DFT results

HfTaFe4 [P-3m1] | r2SCAN | spin polarization around the Fermi energy 17.86 % | Voigt–Reuss–Hill shear modulus 96.74 GPa | isotropic Young's modulus in the Voigt–Reuss–Hill (VRH) scheme 243.8 GPa | C11 314.7 GPa | C12 106.4 GPa | C13 89.13 GPa
trigonal VPt3Se6Te2 [P3m1], uniaxial [11-20] strain of +1% | rev-vdW-DF2 | spin polarization around the Fermi energy 45.83 % | largest local magnetic moment (spin contribution) 1.682 μ_B | elastic strain energy 0.540 meV per atom | axial stress under uniaxial loading (tensile positive) 0.866 GPa
tetragonal VHfS4 [I-4], ferromagnetic configuration | PBEsol | spin polarization around the Fermi energy 76.49 % | largest local magnetic moment (spin contribution) 0.870 μ_B
tetragonal Ti5Co4Al [P4/mmm], -3% equibiaxial strain in (110) | PBEsol | spin polarization around the Fermi energy 2.59 % | largest local magnetic moment (spin contribution) 0.571 μ_B | avg. in-plane stress (+ = tension) -7.383 GPa
Ca2LuRuO6 [P4/mmm] | vdW-DF2 (remark: doubtful) | spin polarization around the Fermi energy 47.31 %
hexagonal HoFe3Zn2 [P6/mmm] | PBEsol | spin polarization around the Fermi energy -64.70 % | largest local magnetic moment (spin contribution) 3.564 μ_B
orthorhombic Mo3Au5 [Cmmm], in the Cr3Au5 lattice | r2SCAN (remark: doubtful) | spin polarization around the Fermi energy 14.20 % | largest local magnetic moment (spin contribution) 2.035 μ_B
rhombohedral CsTiS2 [R3m] | PBEsol | spin polarization around the Fermi energy 16.82 % | Voigt–Reuss–Hill shear modulus 35.60 GPa | isotropic Young's modulus in the Voigt–Reuss–Hill (VRH) scheme 87.26 GPa | C11 89.90 GPa | C12 19.98 GPa | C13 33.39 GPa
trigonal Ru3RhCo6 [P3m1], uniaxial [1-100] strain of +3% | HSEsol | spin polarization around the Fermi energy -15.90 % | largest local magnetic moment (spin contribution) 2.204 μ_B
rhombohedral Mn3Cr5Fe3Si5 [R3m] | PBEsol (remark: doubtful) | spin polarization around the Fermi energy 43.27 % | largest local magnetic moment (spin contribution) 2.064 μ_B
hexagonal Eu2Zn2SiGe [P-6m2] | r2SCAN | spin polarization around the Fermi energy 96.87 % | largest local magnetic moment (spin contribution) 6.479 μ_B
cubic Laves phase TmAl2 | rSCAN | spin polarization around the Fermi energy -79.35 % | largest local magnetic moment (spin contribution) 1.526 μ_B